Simulation summary

With r²SCAN, we obtain for Sc4SiSe3 in #139 a lattice constant a of 5.449 Å and a lattice constant c of 11.01 Å.
Calculations on Ga6Te4SeS in #8 with N12 yield a hole mass (harmonic mean over directions) of 0.488 m_e.
Calculations on a RhNi4(110) slab in #87 (11.9 Å thick layer) with LDA yield a density of states within about 0.2 eV of the Fermi level of 1.699 states/eV per atom, a spin polarisation near the Fermi level of -44.77 % and a largest spin moment on one atom of 0.768 μB.
In the lab, GeSb4Te7 (amorphous) shows an optical gap of 0.5 eV (film, optical transmission). Calculations on Sc substituting for Sb (site 1 of 2) in hexagonal GeSb4Te7 in P-3m1 (1 in 12) with r²SCAN yield a calculated widest gap near the Fermi level of 0.520 eV and a calculated gap between filled and empty levels of 0.520 eV.
Calculations on Zr substituting for Hf in ordered HfGa0.5Al1.5 in #166 (1 out of 8) with PBEsol yield a substitution energy of -0.32 eV.
Calculations on Ag substituting for Rh (9-fold site) in ZrRhSn in #190 (1 out of 12) with HSE12s yield a density of states within about 0.4 eV of the Fermi level of 0.282 states/eV per atom.
Calculations on a neutral Si-on-Sn antisite in SnSi3 in Pmmn (32-atom cell, Sn-rich) with PET-OMat-S (machine-learned potential) yield a formation energy of -0.30 eV.
With r²SCAN, we obtain for As substituting for P (site 4 of 6) in In4GaAlP6 in P3m1 (1 in 18) a lattice constant a of 4.078 Å, a lattice constant c of 20.02 Å, a mean distance from the doped site to its 4 nearest neighbours of 2.501 Å and a change in volume per atom of 0.576 %.
With HSE06, we obtain for Cd substituting for Pb in α-plumbous oxide in #129 (1 out of 16) (remark: doubtful: it includes the strain energy of another functional's geometry) a substitution energy of 0.89 eV.
With MACE-MPA-0 (machine-learned potential), we obtain for Mo substituting for Nb in Rb2NbSeCl5 in I4mm (1 in 4) a substitution energy of 2.37 eV.
With HLE17, we obtain for RuPt2O6 in #162 a net magnetic moment of 0.07 μB/atom.
With r²SCAN, we obtain for Hf2N2Se in P63/mmc a hole mass (harmonic mean over directions) of 0.421 m_e.
With PBEsol+DMFT, we obtain for Ni15SiAl16 in #225 a largest lasting moment of a d shell in the paramagnet of 0.051 μB and a largest instantaneous moment of a d shell of 0.934 μB.
With SOGGA11, we obtain for Ni substituting for Cu in copper indium ditelluride (CuInTe2) in #122 (1 out of 10) (remark: doubtful: the moment doesn't fit the electron count, so bands are partly filled on this k-mesh) a net spin moment of the cell of 0.750 μB and a largest spin moment on one atom of 0.433 μB.
Calculations on MgLaCuAsP in #8 with r²SCAN yield a density of 5.158 g/cm³, a mean distance to the nearest neighbour of 2.594 Å, a lattice constant a of 7.288 Å, a lattice constant b of 12.63 Å, a lattice constant c of 6.981 Å and a β of the conventional cell of 90.10 °.
With BLYP, we obtain for IrCo5Ni in #107 a net magnetic moment of 1.19 μB/atom.
Calculations on a neutral vacant Sb site (5-fold site) in Sr2Rh4BiSb3 in #21 (30-atom supercell) with LDA yield a density of states within about 0.4 eV of the Fermi level of 0.622 states/eV per atom.
With PBEsol, we obtain for a Zr4CN3(110) slab in #123 (4.6 Å thick layer) a surface energy of 1.74 J/m2.
With MACE-MPA-0 (machine-learned potential), we obtain for a U2Ni2Sn(100) slab in #127 (13.3 Å thick layer) a surface energy of 1.62 J/m2.
Calculations on Au5Ag in #187 with PBEsol yield a density of states within about 0.4 eV of the Fermi level of 0.290 states/eV per atom.
With HSEsol, we obtain for ScZrPSe in #160 a density of states within about 0.4 eV of the Fermi level of 0.249 states/eV per atom.
With HSEsol, we obtain for SrEuMg2Bi4 in #63 (remark: doubtful: it includes the strain energy of another functional's geometry) an energy of mixing from EuMgBi2 and SrMgBi2 in the I4/mmm structure of -1.360 meV/atom.
With r²SCAN, we obtain for the (101) surface of Ag2CdI4 in I-42m (11.3 Å film) a surface energy of 0.11 J/m2.
With optB88-vdW, we obtain for a Sn4SbP2(10-11) slab in #166 (3.5 Å thick layer) (remark: doubtful: it includes the strain energy of another functional's geometry) a surface energy of 0.63 J/m2.
With PBEsol, we obtain for Cd substituting for Ag in AgAl3As2Te2 in P-4m2 (1 in 4) a calculated widest gap near the Fermi level of 0.753 eV and a calculated gap between filled and empty levels of 0.000 eV.
Calculations on a neutral vacant Na site (7-fold site) in Na2HSI in #11 (40-atom cell, μi = μi(pure element)) with r²SCAN yield a formation energy of 3.92 eV.
With HSE03, we obtain for a CaAl2Te4(100) slab in #125 (4.0 Å thick layer) an electron affinity of 3.27 eV.
With LDA, we obtain for I substituting for Te (site 3 of 4) in NbMo2Se2Te4 in #156 (1 out of 16) (remark: doubtful: it includes the strain energy of another functional's geometry) a substitution energy of 0.00 eV.
Calculations on Ta2Mo in I4/mmm with LDA (remark: doubtful: it includes the strain energy of another functional's geometry) yield a formation energy of -0.13 eV/atom.
With HSE06, we obtain for a neutral vacant Ni site in TaNi3 in #194 (24-atom supercell) a density of states within about 0.4 eV of the Fermi level of 0.345 states/eV per atom.
With HSE06, we obtain for ordered Sn0.125Si0.875C in #42 (remark: doubtful: it includes the strain energy of another functional's geometry) a formation energy of -0.13 eV/atom.
With PBEsol, we obtain for a TaMo3C2N2(11-20) slab in #187 (5.8 Å thick layer) a calculated band gap of 0.00 eV.